Br/Al(110) at a coverage of 4.4 atoms/nm², recoil ejection of AlBr from the surface, AlBr recoiling as a unit along the outward normal, bound to the surface by 7 Al–Al bonds, its Al initially 2.31 Å below the uppermost atom, 0.90 nm² supercell at 0 K; r²SCAN molecular dynamics (remark: not checked against measurements); est. post-escape outward K.E. of AlBr (recoil energy 3.15 eV): 0.06 eV; est. post-escape outward K.E. of AlBr (recoil energy 3.323 eV): 0.24 eV; est. post-escape outward K.E. of AlBr (recoil energy 3.834 eV): 0.77 eV